formula & system & method & remark & result \\
\hline
β-Ga2O3 (C2/m) with F on 1.67% of the O sites (9.5×10²⁰ cm⁻³) & periodic array of neutral dopants, site beside 3 Ga (1 of them tetrahedral), at the undoped r2SCAN lattice, site symmetry m, no spin-orbit coupling & HSE06 on r2SCAN geometries & not checked against measurements; another form is close in energy, and other methods may prefer it & E$_{F}$ relative to the CB edge 1.062 eV \\
InGaZnO$_{4}$:Sn (R3m, 25% substitution on the Ga site, [Sn] = 3.1×10²¹ cm⁻³) & crystal with Ga and Zn in separate layers, periodic array of neutral dopants, at the undoped r2SCAN lattice, no spin-orbit coupling & LAK on r2SCAN geometries & not checked against measurements & Fermi energy referenced to the CBM (RBA, dopant-free host, same electron density) 1.952 eV; rigid-band density of states at the Fermi level of the undoped host at the same electron concentration 3.4e+21 per eV per cm³ \\
ZnO:Br (P63mc, [Br] = 1.2×10²¹ cm⁻³, 2.78% of O sites) & periodic array of neutral dopants, at the undoped r2SCAN lattice, no spin-orbit coupling & LAK on r2SCAN geometries & not checked against measurements & E$_{F}$ relative to the CB edge 1.171 eV \\
SnO$_{2}$ (space group P42/mnm) with 2.08% of the Sn atoms replaced by W (5.7×10²⁰ cm⁻³) & periodic array of neutral dopants, at the undoped r2SCAN lattice, no spin-orbit coupling & TASK on r2SCAN geometries & not checked against measurements; dopant states pin the Fermi level, so the carrier count is an estimate & E$_{F}$ relative to the CB edge 0.702 eV \\
P6_3mc ZnO with a substitutional In_Zn concentration of 8.8×10²⁰ cm⁻³ (2.08% of Zn sites) & periodic array of neutral dopants, at the undoped r2SCAN lattice, no spin-orbit coupling & HSE06 on r2SCAN geometries & not checked against measurements & Fermi level referenced to the CBM in the charged, jellium-compensated undoped cell with as many conduction electrons 1.038 eV \\
Si$_{3}$Ge (P-4m2) doped with bismuth to 2.5×10²⁰ cm⁻³ (2.08% of the germanium sites) & ordered alloy, periodic array of neutral dopants, at the undoped r2SCAN lattice, no spin-orbit coupling & LAK on r2SCAN geometries & not checked against measurements & Fermi energy referenced to the CBM (RBA, dopant-free host, same electron density) 0.226 eV; rigid-band density of states at the Fermi level of the undoped host at the same electron concentration 2.7e+21 per eV per cm³ \\
Zn-site-doped InGaZnO$_{4}$ (R3m, Lu/(Lu + Zn) = 6.25 at.%, N_Lu = 7.7×10²⁰ cm⁻³) & crystal with Ga and Zn in separate layers, periodic array of neutral dopants, at the undoped r2SCAN lattice, no spin-orbit coupling & DFT-r2SCAN & not checked against measurements & Fermi level referenced to the CBM in the charged, jellium-compensated undoped cell with as many conduction electrons 1.003 eV \\
c-Ge (Fd-3m) at a substitutional Bi doping level of 3.4×10²⁰ cm⁻³ (atomic fraction 0.781%) & periodic array of neutral dopants, at the undoped r2SCAN lattice, no spin-orbit coupling, conduction band edge taken at L & HSE06 on r2SCAN geometries & not checked against measurements; the sampled k-points may miss some valleys & Fermi level referenced to the CBM in the charged, jellium-compensated undoped cell with as many conduction electrons 0.295 eV \\
Si$_{3}$Ge (P-4m2) doped with antimony to 3.8×10²⁰ cm⁻³ (3.12% of the germanium sites) & ordered alloy, periodic array of neutral dopants, at the undoped r2SCAN lattice, no spin-orbit coupling & LAK on r2SCAN geometries & not checked against measurements; the sampled k-points may miss some valleys & E$_{F}$ relative to the CB edge 0.276 eV \\
InGaZnO$_{4}$:H (R3m, 2.78% substitution on the O site, [H] = 1.4×10²¹ cm⁻³) & crystal with Ga and Zn in separate layers, periodic array of neutral dopants, site beside 1 Ga and 3 Zn, at the undoped r2SCAN lattice, site symmetry m, no spin-orbit coupling & DFT-r2SCAN & not checked against measurements & E$_{F}$ relative to the CB edge 1.109 eV \\
GaN (P63mc) with Sn on 2.78% of the Ga sites (1.2×10²¹ cm⁻³) & periodic array of neutral dopants, at the undoped r2SCAN lattice, no spin-orbit coupling & HSE06 on r2SCAN geometries & not checked against measurements & Fermi level referenced to the CBM in the charged, jellium-compensated undoped cell with as many conduction electrons 1.370 eV \\
SiGe (F-43m) at a substitutional Bi doping level of 2.2×10²⁰ cm⁻³ (Si-site dopant fraction x = 0.926%) & ordered alloy, periodic array of neutral dopants, at the undoped r2SCAN lattice, no spin-orbit coupling & DFT-r2SCAN & not checked against measurements; the Fermi level is uncertain & E$_{F}$ relative to the CB edge 0.111 eV \\
β-Ga$_{2}$O$_{3}$ (C2/m) containing Si_Ga defects at 6.3×10²⁰ cm⁻³ (1.67% of all Ga sites) & periodic array of neutral dopants, site beside 4 O, at the undoped r2SCAN lattice, no spin-orbit coupling & TASK on r2SCAN geometries & not checked against measurements & E$_{F}$ relative to the CB edge 0.770 eV \\
InGaZnO$_{4}$:Ce (R3m, 25% substitution on the In site, [Ce] = 3.1×10²¹ cm⁻³) & crystal with Ga and Zn in separate layers, periodic array of neutral dopants, at the undoped r2SCAN lattice, no spin-orbit coupling & TASK on r2SCAN geometries & not checked against measurements; dopant states pin the Fermi level, so the carrier count is an estimate & Fermi energy referenced to the CBM (RBA, dopant-free host, same electron density) 0.662 eV; rigid-band density of states at the Fermi level of the undoped host at the same electron concentration 1.1e+21 per eV per cm³ \\
heavily P-doped 4H-SiC (P6_3mc) with 2.08% substitution on the C sublattice (1.0×10²¹ cm⁻³) & periodic array of neutral dopants, site beside 4 Si (hexagonal), at the undoped r2SCAN lattice, site symmetry 3m, no spin-orbit coupling & HSE06 on r2SCAN geometries & not checked against measurements; another form is close in energy, and other methods may prefer it & Fermi energy referenced to the CBM (RBA, dopant-free host, same electron density) 0.329 eV; rigid-band density of states at the Fermi level of the undoped host at the same electron concentration 6.5e+21 per eV per cm³ \\
ZnO:Sb (P63mc, [Sb] = 1.2×10²¹ cm⁻³, 2.78% of Zn sites) & periodic array of neutral dopants, at the undoped r2SCAN lattice, site symmetry 3m, no spin-orbit coupling & HSE06 on r2SCAN geometries & not checked against measurements; another form is close in energy, and other methods may prefer it & Fermi energy referenced to the CBM (RBA, dopant-free host, same electron density) 1.175 eV; rigid-band density of states at the Fermi level of the undoped host at the same electron concentration 1.9e+21 per eV per cm³ \\
heavily Sb-doped 4H-SiC (P6_3mc) with 2.08% substitution on the Si sublattice (1.0×10²¹ cm⁻³) & periodic array of neutral dopants, site beside 4 C (hexagonal), at the undoped r2SCAN lattice, site symmetry 3m, no spin-orbit coupling & HSE06 on r2SCAN geometries & not checked against measurements; another form is close in energy, and other methods may prefer it & E$_{F}$ relative to the CB edge 0.336 eV \\
c-Si (Fd-3m) at a substitutional Sb doping level of 7.7×10²⁰ cm⁻³ (atomic fraction 1.56%) & periodic array of neutral dopants, at the undoped r2SCAN lattice, no spin-orbit coupling & DFT-r2SCAN & not checked against measurements & Fermi level referenced to the CBM in the charged, jellium-compensated undoped cell with as many conduction electrons 0.237 eV \\
3C-SiC (F-43m) with N on 3.7% of the C sites (1.8×10²¹ cm⁻³) & periodic array of neutral dopants, at the undoped r2SCAN lattice, no spin-orbit coupling & DFT-r2SCAN & not checked against measurements & E$_{F}$ relative to the CB edge 0.691 eV \\
β-Ga$_{2}$O$_{3}$ (C2/m) containing Cl_O defects at 6.3×10²⁰ cm⁻³ (1.11% of all O sites) & periodic array of neutral dopants, site beside 3 Ga (1 of them tetrahedral), at the undoped r2SCAN lattice, no spin-orbit coupling & TASK on r2SCAN geometries & not checked against measurements & Fermi level referenced to the CBM in the charged, jellium-compensated undoped cell with as many conduction electrons 0.776 eV \\
3C-SiC (space group F-43m) with 0.926% of the C atoms replaced by As (4.5×10²⁰ cm⁻³) & periodic array of neutral dopants, at the undoped r2SCAN lattice, no spin-orbit coupling & DFT-r2SCAN & not checked against measurements & Fermi level referenced to the CBM in the charged, jellium-compensated undoped cell with as many conduction electrons 0.305 eV \\
3C-SiC (F-43m) containing 1.8×10²¹ cm⁻³ of substitutional Bi_C (3.7% of the C sublattice) & periodic array of neutral dopants, at the undoped r2SCAN lattice, no spin-orbit coupling & DFT-r2SCAN & not checked against measurements & Fermi energy referenced to the CBM (RBA, dopant-free host, same electron density) 0.711 eV; rigid-band density of states at the Fermi level of the undoped host at the same electron concentration 4.3e+21 per eV per cm³ \\
β-Ga$_{2}$O$_{3}$:H (C2/m) with [H] = 1.6×10²¹ cm⁻³ (2.78% of the O sites) & periodic array of neutral dopants, site beside 3 Ga (1 of them tetrahedral), at the undoped r2SCAN lattice, site symmetry m, no spin-orbit coupling & DFT-r2SCAN & not checked against measurements; another form is close in energy, and other methods may prefer it; the Fermi level is uncertain & E$_{F}$ relative to the CB edge 1.054 eV \\
SiGe (F-43m) with P on 1.56% of the Ge sites (3.7×10²⁰ cm⁻³) & ordered alloy, periodic array of neutral dopants, at the undoped r2SCAN lattice, no spin-orbit coupling & HSE06 on r2SCAN geometries & not checked against measurements & E$_{F}$ relative to the CB edge 0.147 eV \\